monoclinic Au₃Cu₂La₂ (space group C2/m) was studied in rSCAN, where its density of states within about 0.2 eV of the Fermi level equals 0.555 states/eV per atom.
Within DFT-HSE06, tetragonal CaTiO3 (space group I4/mcm) is found to have a lattice constant a of 5.362 Å, a lattice constant c of 7.754 Å, a density of 4.051 g/cm³, a mean distance to the nearest neighbour of 2.039 Å, a shortest distance from O to its first shell of neighbours of 1.939 Å and a longest distance from O to its first shell of neighbours of 1.942 Å. When it is measured, a = 5.498, c = 7.783 Å (tetragonal, high-temperature phase, between 1498 and 1634 K). When CaTiO3 (perovskite, Pnma) is measured, the density is 4 g/cm³ (approximate).
Within PET-OMat-S (machine-learned potential), monoclinic Pb₂Se₄SnZn (space group Pm) is found to have a formation energy of -0.47 eV per atom.
orthorhombic Ge₂HfPd₄Si₂Zr₂ (space group Immm) was studied in DFT-HSE06, where its volume equals 16.4 Å³ per atom.
tetragonal Ga₂GeIr₄PbSr₄ (space group I4mm) was studied in DFT-PBEsol, where its volume equals 23.5 Å³ per atom.
Within DFT-r2SCAN, rhombohedral Cd₂Hg₂MgSe₅ (space group R3m) is found to have an electron effective mass of 0.05 electron masses.
Within DFT-r2SCAN, monoclinic Ca₂IN₂ (space group C2/c) is found to have a lattice constant a of 14.94 Å, a lattice constant b of 4.108 Å, a lattice constant c of 6.687 Å, a density of 3.880 g/cm³, a mean distance to the nearest neighbour of 2.074 Å and a β of the conventional cell of 101.3 °.
Within PET-MAD-S 1.6 (machine-learned potential), cubic Cd₂ScZn (space group Fm-3m) is found to have a formation energy of -0.20 eV per atom.
rhombohedral FeLiLu₂O₆ (space group R-3) (spins up-up-down) was studied in PBEsol+U, where its magnetic moment equals 0.10 μB per atom.
orthorhombic AsMoPTa (space group Imm2) (-0.75% uniaxial strain along [100]) was studied in DFT-r2SCAN, where its volume equals 15.9 Å³ per atom.
trigonal AlNaTe₂ (space group P-3m1) was studied in PBEsol+D3(BJ), where its bulk modulus equals 43 GPa.
ScHfN (space group P-6m2) was studied in DFT-PBEsol, where its density of states within about 0.2 eV of the Fermi level equals 0.376 states/eV per atom.
tetragonal Cu₂InMnSe₄ (space group I-42m) was studied in DFT-r2SCAN, where its density of states within about 0.2 eV of the Fermi level equals 0.372 states/eV per atom, its spin polarisation near the Fermi level equals 93.68 % and its largest spin moment on one atom equals 4.207 μB.
monoclinic CdInLiSeTe₂ (space group Cm) was studied in GW (G₀W₀@HSE06), where its computed band gap equals 2.36 eV.
Within SevenNet-0 (machine-learned potential), monoclinic AlBGaSb₃ (space group Cm) is found to have a formation energy of 0.12 eV per atom.
Within DFT-r2SCAN, rhombohedral F₆PbRh (space group R-3m) is found to have a density of states within about 0.2 eV of the Fermi level of 0.693 states/eV per atom, a spin polarisation near the Fermi level of -99.30 % and a largest spin moment on one atom of 0.657 μB.
Within mBEEF, Co3Ni (space group P-6m2) (at 8 GPa) is found to have a magnetic moment of 1.48 μB per atom.
tetragonal oxygen (space group P4₂/mnm) (at 2 GPa) was studied in r²SCAN+D3(BJ), where its magnetic moment equals 1.00 μB per atom.
Within BEEF-vdW, Pt2Sn3 (space group P21/m) (+1.5% biaxial strain in the (010) plane) (remark: doubtful) is found to have an energy relative to the unstrained cell of 2.548 meV/atom.
MgGeP2 (space group I-42d) (+1% biaxial strain in the (001) plane) was studied in DFT-PBEsol, where its computed band gap equals 1.19 eV. As measured, unstrained MgGeP2 (sphalerite, F-43m) has a band gap of 2.0 eV.
hexagonal PPbZr₂ (space group P6₃/mmc) was studied in DFT-HSE06, where its density of states within about 0.2 eV of the Fermi level equals 0.610 states/eV per atom.
Within vdW-DF2, Cd2SeTe (space group P3m1) (+1.5% shear strain between [0001] and [11-20]) is found to have an energy relative to the unstrained cell of 0.222 meV/atom and a shear stress of 0.135 GPa.
Within r²SCAN+D3(BJ), C2ZnN2 (space group I-42d) is found to have a volume of 20.4 Å³ per atom.
Within DFT-HSE06, orthorhombic AlAs₆Ga₃In₂ (space group C222) (+1.5% biaxial strain in the (001) plane) is found to have a volume of 25.0 Å³ per atom.